Q: What does PBE give for Nb3IrB3 [Cmcm, #63]?
A: The magnetization M is 0.0 Bohr magnetons per atom.

Q: What does PBE give for KLi2BSe3 [P21/m, #11]?
A: The shear modulus is 5 GPa and the modulus of elasticity is 13 GPa.

Task: estimate the PBEsol result for MgTi2TaN5 [Cm].
Answer: density 6.29 g/cc

Task: estimate the r2SCAN result for AgNbF7 [P1, #1].
Answer: E_form -2.6 eV per atom